Simulation summary

magnesium germanium nitride (Cm, no. 8), vacant N site (Va_N), Wyckoff position 2a (0.44, 0, 0.8); r2SCAN with HSE06 band edges (remark: further charges may be stable); transition level above valence band (+1/0) 2.54 eV; transition level below conduction band (+1/0) 0.22 eV
CsUVO6 (P21/c), (021) surface, ending in half a plane of O over Cs; DFT-r2SCAN; filled surface states above valence top 0.72 eV; empty surface states below conduction bottom 0.14 eV; tensile surface stress averaged over directions 0.3 N/m
HoHg3 (P63/mmc), (0001) surface, ending in HoHg3 over HoHg3; DFT-r2SCAN; outer atoms move out from slab middle (Ho) -0.19 Å; outer atoms move out from slab middle (Hg) 0.15 Å
KNdS2 (R-3m), Co on Nd's site, in the growth that favours it most; r2SCAN+rVV10 with HSE06 band edges; formation energy with Fermi level at valence band top (charge +4) -0.20 eV; formation energy with Fermi level at valence band top (charge +3) 0.26 eV; formation energy with Fermi level at valence band top (charge +2) 0.82 eV; formation energy with Fermi level at valence band top (charge +1) 1.43 eV; formation energy with Fermi level at valence band top (charge 0) 2.28 eV; formation energy with Fermi level at valence band top (charge -1) 3.26 eV
Mg2(BO3)F (Pnma, no. 62), F self-interstitial (F_i); r2SCAN with HSE06 band edges (remark: further charges may be stable); zero phonon line (electron capture at charge 0) 4.01 eV; relaxation energy (electron capture at charge 0) 1.86 eV; mean phonon energy (electron capture at charge 0) 92 meV; lower bound on the Huang Rhys factor (electron capture at charge 0) 20.3; classical barrier to nonradiative capture (electron capture at charge 0) 0.62 eV; emission peak if radiative (electron capture at charge 0) 2.15 eV
Au3SnP7 (P2_1/m, no. 11); r2SCAN with HSE06 band edges; p type limit above valence band -0.68 eV; n type limit below conduction band -0.33 eV
ordered Cd0.2Zn0.8Se (R3m, no. 160), Zn_i diffusion, ion charge: 2, path: the easiest; r2SCAN on a learned potential's paths; migration barrier 0.76 eV
Bi2MgS4 (C2/m), (100) surface, ending in Bi over S; DFT-r2SCAN; calculated gap at face 0.78 eV
Cu2MgSiSe3S (Cm), Mg vacancy, in the growth that favours it most; r2SCAN with HSE06 band edges; formation energy with Fermi level at valence band top (charge 0) 2.31 eV; formation energy with Fermi level at valence band top (charge -1) 2.31 eV; formation energy with Fermi level at valence band top (charge -2) 2.73 eV
NaDySe2 (R-3m, no. 166), interstitial H atom (H_i); r2SCAN+rVV10 with HSE06 band edges (remark: 4f levels left out); transition level above valence band (+1/-1) 1.41 eV; transition level below conduction band (+1/-1) 1.21 eV
Zr2N2Se (P6_3/mmc, no. 194); r2SCAN with HSE06 band edges; p type limit above valence band -0.04 eV; n type limit below conduction band -1.42 eV
TbRh2Si2(001) (I4/mmm, no. 139), terminated by Si over 2 Rh; DFT-r2SCAN; work function 4.68 eV
CaCu2O4 (I4_1/a, no. 88), O diffusion via vacancies, ion charge: -2, path: the easiest; HSE06 on a learned potential's paths; migration barrier 1.38 eV
Sr3Mg2Cu2As4(10-12) (P-3m1, no. 164), terminated by a half layer of Sr over Cu; DFT-r2SCAN; tensile surface stress averaged over directions 0.2 N/m
monoclinic ZrO2 (P21/c), La on Zr's site next to La on Zr's site; DFT-HSE06 (remark: the host may rearrange around La_Zr–La_Zr(+2)); metastable transition level above valence band (+2/+1) 0.40 eV; metastable transition level below conduction band (+2/+1) 4.80 eV
KSmF4(102) (Pnma, no. 62), terminated by F over KF, from the bulk band edges; DFT-r2SCAN (remark: 4f levels left out); ionization potential 7.88 eV
shandite-type Co3InSnS2, vacant In site (Va_In), in the growth limit that most favours this defect; r2SCAN with HSE06 band edges; formation energy with Fermi level at valence band top (charge 0) 3.60 eV; formation energy with Fermi level at valence band top (charge -1) 3.61 eV; formation energy with Fermi level at valence band top (charge -2) 3.63 eV; formation energy with Fermi level at valence band top (charge -3) 3.67 eV
SrMg(110) (Pm-3m, no. 221), terminated by SrMg over SrMg; DFT-r2SCAN; surface energy 0.52 J/m²
Rb2NaMoF6(110) (Fm-3m, no. 225), terminated by 2 F over Rb2NaMoF2; r2SCAN+U; surface energy 0.49 J/m²
O3-NaRhO2, Na self-interstitial (Na_i); r2SCAN with HSE06 band edges (remark: further charges may be stable); transition level above valence band (+1/0) 2.28 eV; transition level below conduction band (+1/0) 0.94 eV
Ac3Si2S8I (C2/c, no. 15), Al incorporated on the Si sublattice (Al_Si); r2SCAN+rVV10 with HSE06 band edges (remark: further charges may be stable); transition level above valence band (+1/-1) 0.86 eV; transition level below conduction band (+1/-1) 3.14 eV
Mg4Ag2In5(001) (P2/m, no. 10), terminated by a half layer of In over MgIn; DFT-r2SCAN; surface energy 0.65 J/m²
magnesium tantalate (P4_2/mnm, no. 136), Ta self-interstitial (Ta_i); DD-RSH-CAM (remark: further charges may be stable); transition level above valence band (0/-1) 4.93 eV; transition level below conduction band (0/-1) 0.62 eV
Ag3Sn2Ge3P6(211) (I-43m, no. 217), terminated by Ag over Ge2P2; DFT-r2SCAN; work function 4.51 eV